DFT results

According to r²SCAN, a neutral Ag vacancy (site 2 of 3) in Ag5Al (space group P4/mmm) (24-atom cell) has an average outward displacement of the defect's nearest neighbors of -0.040 angstrom and a maximum host-atom displacement of 0.086 angstrom.

At the rVV10 level, neutral $\mathrm{V_{Se}}$ (site 2 of 6) in ScSb$_{3}$Se$_{6}$ (space group P1) (calculated in a cell of 30 atoms) shows an average outward displacement of the defect's nearest neighbors of -0.193 angstrom and a maximum host-atom displacement of 0.229 angstrom.

At the r²SCAN level, neutral $\mathrm{Au_{Cu}}$ in AuCu$_{4}$ (space group C2/m) (calculated in a cell of 30 atoms) shows an average outward displacement of the defect's nearest neighbors of 0.054 angstrom and a maximum host-atom displacement of 0.097 angstrom.

According to r²SCAN, neutral $\mathrm{Mg_{Zn}}$ in Mg$_{2}$ZnN$_{2}$ (space group C2/m) (calculated in a cell of 40 atoms) has an average outward displacement of the defect's nearest neighbors of 0.023 angstrom and a maximum host-atom displacement of 0.054 angstrom.

According to r²SCAN, a neutral Si-on-Ge antisite in LaIrGe2Si (space group I4mm) (25-atom cell) has an average outward displacement of the defect's nearest neighbors of -0.052 angstrom and a maximum host-atom displacement of 0.065 angstrom.

At the r²SCAN level, a neutral Au vacancy in Pt9AuCu2 (space group P4/mmm) (48-atom cell) shows an average outward displacement of the defect's nearest neighbors of -0.081 angstrom and a maximum host-atom displacement of 0.102 angstrom.

At the r2SCAN+D3(BJ) level, neutral $\mathrm{Te_{Se}}$ (site 1 of 3) in Pt$_{5}$S$_{4}$Se$_{3}$Te$_{3}$ (space group P3m1) (calculated in a cell of 45 atoms) shows an average outward displacement of the defect's nearest neighbors of 0.070 angstrom and a maximum host-atom displacement of 0.111 angstrom.

According to r²SCAN, neutral $\mathrm{V_{F}}$ in CaRhAsF (space group P4/nmm) (calculated in a cell of 32 atoms) has an average outward displacement of the defect's nearest neighbors of 0.083 angstrom and a maximum host-atom displacement of 0.083 angstrom.

At the r²SCAN level, a neutral O vacancy in SrTaNO2 (space group I4cm) (40-atom cell) shows an average outward displacement of the defect's nearest neighbors of -0.008 angstrom and a maximum host-atom displacement of 0.084 angstrom.

At the r²SCAN level, a neutral Ti-on-Ta antisite in TiTa2Mo5 (space group I4/mmm) (32-atom cell) shows an average outward displacement of the defect's nearest neighbors of -0.004 angstrom and a maximum host-atom displacement of 0.015 angstrom.

According to r²SCAN, neutral $\mathrm{Zr_{Cu}}$ in Zr$_{5}$CuSb$_{3}$ (space group P6$_{3}$/mcm) (calculated in a cell of 36 atoms) has an average outward displacement of the defect's nearest neighbors of 0.149 angstrom and a maximum host-atom displacement of 0.205 angstrom.

At the r²SCAN level, neutral $\mathrm{V_{Bi}}$ (next to 5 O) in AgBi$_{2}$O$_{3}$F (space group P2$_{1}$/m) (calculated in a cell of 28 atoms) shows an average outward displacement of the defect's nearest neighbors of 0.246 angstrom and a maximum host-atom displacement of 0.431 angstrom.

At the r2SCAN+D3(BJ) level, a neutral Se vacancy (site 3 of 7) in TaW3SSe7 (space group Cm) (24-atom cell) shows an average outward displacement of the defect's nearest neighbors of -0.129 angstrom and a maximum host-atom displacement of 0.162 angstrom.

According to HSE, neutral $\mathrm{S_{Te}}$ in In$_{2}$STe$_{2}$ (space group Cm) (calculated in a cell of 35 atoms) has an average outward displacement of the defect's nearest neighbors of -0.139 angstrom and a maximum host-atom displacement of 0.189 angstrom.

According to r²SCAN, a neutral Cd vacancy (site 5 of 6) in Cd6ZnS2Se5 (space group R3m) (42-atom cell) has an average outward displacement of the defect's nearest neighbors of -0.086 angstrom and a maximum host-atom displacement of 0.258 angstrom.

According to r²SCAN, a neutral Ti-on-Hf antisite in Hf2TiSi2 (space group P4/mbm) (30-atom cell) has an average outward displacement of the defect's nearest neighbors of -0.043 angstrom and a maximum host-atom displacement of 0.060 angstrom.

At the r²SCAN level, neutral $\mathrm{V_{Na}}$ (7-fold site) in Na$_{2}$PtTe$_{2}$ (space group Cmc2$_{1}$) (calculated in a cell of 30 atoms) shows an average outward displacement of the defect's nearest neighbors of -0.006 angstrom and a maximum host-atom displacement of 0.161 angstrom.

At the r²SCAN level, neutral $\mathrm{Sc_{Pt}}$ in Sc$_{5}$PtPd$_{2}$ (space group Fmmm) (calculated in a cell of 32 atoms) shows an average outward displacement of the defect's nearest neighbors of 0.195 angstrom and a maximum host-atom displacement of 0.208 angstrom.

According to r²SCAN, neutral $\mathrm{V_{Sb}}$ in K$_{4}$Ag$_{2}$SbBi (space group Amm2) (calculated in a cell of 32 atoms) has an average outward displacement of the defect's nearest neighbors of -0.090 angstrom and a maximum host-atom displacement of 0.187 angstrom.

At the r²SCAN level, neutral $\mathrm{V_{Au}}$ (next to 3 As) in Ba$_{2}$Au$_{2}$SnAs (space group P$\bar{6}$m2) (calculated in a cell of 24 atoms) shows an average outward displacement of the defect's nearest neighbors of 0.016 angstrom and a maximum host-atom displacement of 0.106 angstrom.

At the r²SCAN level, neutral $\mathrm{V_{Pd}}$ (next to 4 Cu, 2 Hf and 6 Pd) in HfPd$_{5}$Cu$_{2}$ (space group C2/m) (calculated in a cell of 32 atoms) shows an average outward displacement of the defect's nearest neighbors of -0.053 angstrom and a maximum host-atom displacement of 0.125 angstrom.

According to r²SCAN, neutral $\mathrm{V_{I}}$ in TlMnAsI$_{6}$ (space group P312) (calculated in a cell of 27 atoms) has an average outward displacement of the defect's nearest neighbors of 0.157 angstrom and a maximum host-atom displacement of 1.568 angstrom.

At the GGA-PBEsol level, a neutral Mn-on-Cu antisite in BaCuMnSe3 (space group Cmcm) (36-atom cell) shows an average outward displacement of the defect's nearest neighbors of 0.019 angstrom and a maximum host-atom displacement of 0.108 angstrom.

According to r²SCAN, neutral $\mathrm{As_{P}}$ in ordered ScP$_{0.5}$As$_{0.5}$ (space group P4/mmm) (calculated in a cell of 32 atoms) has an average outward displacement of the defect's nearest neighbors of 0.035 angstrom and a maximum host-atom displacement of 0.035 angstrom.

At the r²SCAN level, neutral $\mathrm{V_{Fe}}$ in Ca$_{2}$FeIrO$_{6}$ (space group C2/m) (calculated in a cell of 40 atoms) (remark: not the ground state) shows an average outward displacement of the defect's nearest neighbors of 0.090 angstrom and a maximum host-atom displacement of 0.233 angstrom.

According to r²SCAN, neutral $\mathrm{V_{N}}$ (next to 1 Ge and 3 Si) in SnGe$_{2}$Si$_{3}$N$_{8}$ (space group Imm2) (calculated in a cell of 28 atoms) has an average outward displacement of the defect's nearest neighbors of 0.051 angstrom and a maximum host-atom displacement of 0.133 angstrom.

At the r²SCAN level, a neutral Si-on-Sn antisite in SnGe10Si (space group P3m1) (48-atom cell) shows an average outward displacement of the defect's nearest neighbors of -0.164 angstrom and a maximum host-atom displacement of 0.200 angstrom.

At the r²SCAN level, neutral $\mathrm{V_{Cs}}$ in CsAgZrF$_{6}$ (space group P312) (calculated in a cell of 54 atoms) shows an average outward displacement of the defect's nearest neighbors of 0.208 angstrom and a maximum host-atom displacement of 0.254 angstrom.

At the r²SCAN level, neutral $\mathrm{V_{Zr}}$ (site 2 of 2) in Zr$_{2}$Ti$_{3}$NbN$_{6}$ (space group Pm) (calculated in a cell of 24 atoms) shows an average outward displacement of the defect's nearest neighbors of 0.068 angstrom and a maximum host-atom displacement of 0.153 angstrom.

At the r²SCAN level, neutral $\mathrm{Hg_{Zn}}$ in Cd$_{2}$HgZnS$_{4}$ (space group Pmm2) (calculated in a cell of 32 atoms) shows an average outward displacement of the defect's nearest neighbors of 0.190 angstrom and a maximum host-atom displacement of 0.203 angstrom.

At the r²SCAN level, neutral $\mathrm{Y_{Al}}$ (site 2 of 3) in CaY$_{2}$Al$_{9}$ (space group R$\bar{3}$m) (calculated in a cell of 48 atoms) shows an average outward displacement of the defect's nearest neighbors of 0.119 angstrom and a maximum host-atom displacement of 0.141 angstrom.

According to r²SCAN, neutral $\mathrm{V_{Ir}}$ in BaIr (space group R$\bar{3}$m) (calculated in a cell of 28 atoms) has an average outward displacement of the defect's nearest neighbors of 0.310 angstrom and a maximum host-atom displacement of 0.311 angstrom.